DFT results

Crystal; Space group; System; Method; Remark; Result
Ti2 adsorbed on clean wurtzite ZnO(10-10); -; lowest-energy configuration found, surface reaction allowed; HSE06+D3(BJ)//r²SCAN+rVV10; "the same calculation in r2SCAN+rVV10 missed its lab check; may include a change of the surface itself; it reacts with the surface, and a lower structure may well be missing; the program warned about an electronic state"; "cluster binding energy per atom vs. separated adatoms on the surface (positive = bound) 0.54 eV; average binding energy per atom of the supported cluster, free-atom reference (positive = bound) 6.89 eV"
elementary step BH2N(C(CH3)(NCH3))(CH3)* → BHN(C(CH3)(NCH3))(CH3)* + H* on the (0001) surface of cobalt; -; -; harmonic transition-state theory on RPBE//rev-vdW-DF2; -; "log10 kf(200 °C) in s⁻¹ 7.4; log10 kf(300 °C) in s⁻¹ 8.4; log10 kf(400 °C) in s⁻¹ 9.1; log10 of the reverse rate coefficient in s⁻¹ per surface site at 300 °C, for unit coverages of the reacting species 12.1; log₁₀ of the surface reaction probability per collision from the gas phase at 300 °C -7.0"
a-Al2O3 with an OH site density of 7.2 sites/nm²; -; "reaction O-H* + MoCl5 → O-MoCl4* + HCl at a full inhibitor layer of acetylacetone (enol) (bound by Hacac + OH* → C5H7O2* + H2O; 3.6 per nm²), less one molecule per cell,, lateral cell area 1.11 nm², under 10 Pa of gas"; transition-state theory on HSE06-D3(BJ)//r²SCAN+rVV10; "not checked against measurements; a product has no bond to the surface, and might desorb; a surface atom is drawn up, over an unknown barrier; from a constrained structure, not a true saddle; one patch of a glass that a learned potential made; the slab has a lower form; the top may be a constrained point on the way into the layer; with estimated vibrations"; "log10 of the site-normalised net rate (s⁻¹) at 250 °C, parallel reactions not considered 0.0; log10 of the site-normalised net rate (s⁻¹) at 400 °C, parallel reactions not considered -0.6; log10 of the site-normalised net rate (s⁻¹) at 550 °C, parallel reactions not considered -0.9"
gaseous benzotriazole; -; "C atom (bonded to H and 2 C; C-C 1.38 to 1.41 Å; the higher in binding energy of 2 such), gas phase, single molecule"; r²SCAN+rVV10; -; C–H bond length 1.08 Å
the gas-phase reaction HF + SiH3OSiOSiH3 → SiHF(OSiH3)2; -; "second reactant: a molecular model of a twofold Si, which is a silylene; surface modeled: silica"; ωB97X-D3(BJ); -; "entropy of reaction at 298 K and 1 bar -140.5 J/(mol K); ΣZPE(products) − ΣZPE(reactants) 9.6 kJ mol⁻¹"
melt-quenched amorphous InGaZnO4 (quench rate 3 K/ps); -; "Ga atom (with a share of the trapped electrons; neighbours O at 1.87, 1.93 and 1.98 Å; nearest metal Zn at 2.39 Å; 4.47 Å from the defect) at interstitial H (charge -1; as a hydroxyl; nearest metals Ga at 2.4 Å, Zn at 2.5 Å, Zn at 2.6 Å, In at 2.7 Å and In at 2.8 Å)"; LAK ΔSCF on r²SCAN geometries; "not checked against measurements; a learned potential made the glass; metals trap two of the electrons, and in HSE06 such forms are almost never as stable as charge +1; includes a lasting rearrangement of the glass; without the cell's charged background, about 0.2 eV higher per unit of positive charge"; core-electron binding energy shift ΔCEBE of Ga 2p from the Ga mean in the defect-free film -0.12 eV
amorphous-phase Ga2O3; -; O atom (bonded to 3 Ga at 1.85 to 1.99 Å), melt-quench model no. 4, without defects; r²SCAN; "such values missed their lab check; a learned potential made the glass"; "¹⁷O QCC (C_Q) 5.51 MHz; η (EFG) 0.20"
amorphous Si3N4 with 4.3×10¹⁴ cm⁻² NH2 and 4.3×10¹⁴ cm⁻² NH; -; butanal adsorbed, lateral cell area 1.16 nm², under 10 Pa of gas; transition-state theory on HSE06-D3(BJ)//r²SCAN+rVV10; "not checked against measurements; one patch of a glass that a learned potential made; the slab has a lower form"; log₁₀ of the equilibrium fractional surface coverage of the undissociated molecule at 250 °C, reactions excluded -6.5
freestanding (110)-oriented monoclinic Hf0.5Zr0.5O2 (P21/c) thin film with a thickness of 8 cation layers; -; ordering: alternating Hf/Zr planes, surface substitution: O → 2 F, substitutions per face per cell: 2, cell area: 38 Å²; r²SCAN+rVV10; not checked against measurements; "effective CN in cation plane 1, counted from the surface of higher vacuum energy 5.6; effective CN in cation plane 2, counted from the surface of higher vacuum energy 6.8; effective CN in cation plane 3, counted from the surface of higher vacuum energy 6.8; effective CN in cation plane 4, counted from the surface of higher vacuum energy 6.7; effective CN in cation plane 5, counted from the surface of higher vacuum energy 6.7; effective CN in cation plane 6, counted from the surface of higher vacuum energy 6.8"
bilayer of GaSe-type In2SSe (Se-In-In-S from the bottom) on InSe with its upper layer shifted 1/6 of the cell's long diagonal from AbbA AbbA stacking; -; sites lettered from the bottom, anions in capitals, strained to a common lattice, AbbA BccB is at 1/3; r²SCAN+rVV10; not checked against measurements; "energy difference ΔE from the AbbA BccB stacking order 52.08 meV per unit cell; distance from the top atomic plane of the lower layer to the bottom atomic plane of the upper layer 3.558 Å; electrostatic potential step Δφ across the slab (vacuum above minus below) -174.8 mV"
a-SiO2 with an OH site density of 4.1 sites/nm²; -; reaction O-H* + AsH3 → O-AsH2* + H2, lateral cell area 1.45 nm², under 10 Pa of gas; transition-state theory on r²SCAN+rVV10; "this method missed its lab check on sticking probabilities; one patch of a glass that a learned potential made; the slab has a lower form; with estimated vibrations"; "log10 of the site-normalised net rate (s⁻¹) at 150 °C, parallel reactions not considered -26.7; log10 of the site-normalised net rate (s⁻¹) at 250 °C, parallel reactions not considered -21.3; log10 of the site-normalised net rate (s⁻¹) at 350 °C, parallel reactions not considered -17.6; log10 of the site-normalised net rate (s⁻¹) at 450 °C, parallel reactions not considered -14.9"
GeSi3; P-4m2; interstitial Mo, an ordered alloy, in the growth that favours it most, with chemical potentials relative to the elements of -1.41 eV for Mo; r²SCAN with HSE06 band edges; "a lower state may be missing; not checked against measurements"; "formation energy at the VBM for charge state 0 3.93 eV; formation energy (EF = Eg/2) 3.93 eV"
Al(N(CH3)2)(CH3)2 adsorbed on Mo(111); -; -; rev-vdW-DF2; this method missed its lab check; "chemisorption or physisorption energy (negative if bound) -3.56 eV; ΔE_form (ref. Al(s), CH4(g), NH3(g), H2(g)) -0.72 eV"
the gas-phase dissociative ionization e⁻ + N2H → N2 + H⁺ + 2 e⁻; -; parent molecule: diazenyl radical; B2GP-PLYP-D3(BJ)//ωB97X-D3(BJ); "not checked against measurements; the neutral has a lower form"; 0 K thermochemical threshold energy 13.17 eV
gas-phase reaction FeBr → Fe + Br; -; -; ωB97M-V//PBE0-D3(BJ); "unsure, as CCSD(T) disagrees; a ground state's spin is unsure"; "DH_298 (bond dissociation enthalpy) 276.3 kJ mol⁻¹; Gibbs energy change on reaction at 298 K and 1 bar 248 kJ mol⁻¹; Gibbs energy change on reaction at 500 K and 1 bar 228 kJ mol⁻¹; Gibbs energy change on reaction at 700 K and 1 bar 209 kJ mol⁻¹"
gas-phase ion-pair formation e⁻ + Ir(EtCp)(CO) → Ir(CO)⁺ + EtCp⁻ + e⁻; -; -; B2GP-PLYP-D3(BJ)//ωB97X-D3(BJ); "not checked against measurements; a ground state's spin is unsure"; 0 K thermochemical threshold energy 10.35 eV
gas-phase protolysis Si(CH3)3(N(CH3)2) + HI → SiI(CH3)2(N(CH3)2) + CH4; -; -; transition-state theory with Eckart tunneling on ωB97M-V//ωB97X-D3(BJ); this method missed its lab check on rates; "log10(k∞/cm³ molecule⁻¹ s⁻¹) at 100 °C -29.5; log10(k∞/cm³ molecule⁻¹ s⁻¹) at 200 °C -26.3; log10(k∞/cm³ molecule⁻¹ s⁻¹) at 300 °C -24.2; log10(k∞/cm³ molecule⁻¹ s⁻¹) at 400 °C -22.6"
a 5-atom Al cluster on TiN(111), with a full layer of NH in the places of the next N; -; lowest heaped or upright form; r²SCAN+rVV10; an idealized termination; "minimum Al–Al distance within the cluster 2.48 Å; nearest-neighbor distance to a surface N atom 1.91 Å; net Bader charge of the cluster 4.54 e; net Hirshfeld spin moment of the cluster 0.0 Bohr magnetons; binding energy of the cluster to the surface, relative to the free cluster in the same frozen geometry (positive if bound) 7.92 eV"
CH3CH(CH)NCHCH adsorbed on Ni/Si-terminated NiSi(010) (axes b < a < c); -; -; rev-vdW-DF2; -; "Bader charge on the adsorbate (net) -2.16 e; adsorption-induced work function change at a coverage of one adsorbate per 1.16 nm² -0.74 eV; ω_max of the adsorbate (harmonic) 3052 cm⁻¹"
gas-phase dissociative ionization e⁻ + HfBr(NMe2)2 → Hf(NMe2)2 + Br⁺ + 2 e⁻; -; -; PBE0-D3(BJ)//ωB97X-D3(BJ); not checked against measurements; 0 K thermochemical threshold energy 16.41 eV
first intermediate in the aqueous cleavage of the Si-N bond of Si(NHSiH3)3-NH2 (a cluster model of silicon nitride) by HF with H3PO4; -; "3 further explicit waters, etchant at 1 mol/L, its parts already together, associative path; at this point: adduct"; ωB97M-V/SMD//B3LYP-D4; -; "WBI of the Si–N bond to the leaving group 0.38; intrinsic atomic orbital (IAO) charge on the Si center 1.71 e; leaving N atom charge (IAO) -0.77 e; WBI(Si–O, new bond) 0.47"
zinc blende Al0.67Sc0.33N doped with 2.08% Lu on the cation sites; -; zero stress, one Al31Sc16LuN48 special quasirandom structure (SQS); r²SCAN+rVV10; -; "mean qB(Al) 2.48 e; mean qB(Sc) 1.86 e; mean qB(Lu) 1.89 e; mean qB(N) -2.26 e"
bare ruthenium(0001); -; "reaction Ru(EtCp)2 → C14H17Ru* + H* (by C-H scission; Ru(EtCp)2 = bis(ethylcyclopentadienyl)ruthenium) at a full inhibitor layer of trimethylamine (bound by NMe3 → C3H8N* + ½ H2; 3.2 per nm²), less one molecule per cell,, lateral cell area 1.57 nm², under 10 Pa of gas"; transition-state theory on rev-vdW-DF2//r²SCAN+rVV10; "not checked against measurements; with estimated vibrations"; "Arrhenius activation energy of the reaction from the adsorbed state at 250 °C 0.17 eV; lg(k/s⁻¹) for the reaction starting from the adsorbed state, 250 °C 11.2; log10 of the reverse rate constant in s⁻¹ at 250 °C 8.3; log10 γ (γ = reaction probability per collision) at 250 °C -0.4"
conversion of surface-bound Zn(C2H5)2F and WF5 into surface-bound W(C2H5)F5 and Zn(C2H5)F on W(110); -; -; RPBE//rev-vdW-DF2; "an adsorbate has partly split; a reactant or product has no intact minimum; further bonds break past the saddle"; activation barrier from reactants adsorbed at infinite separation 1.29 eV